Computed values

With r2SCAN+rVV10, we obtain for Tl3LaBr6 (P21/c) a per-atom electron population of the occupied Tl(6s) states of 2.0, a barycentre of the filled part of the Tl 6s band referenced to the valence band edge Ev of -3.27 eV, a per-atom electron population of the occupied Tl(6p) states of 0.8, a per-atom electron population of the occupied La(5d) states of 1.6, a per-atom electron population of the occupied La(4f) states of 0.2 and a barycentre of the filled part of the La 4f band referenced to the valence band edge Ev of -1.08 eV.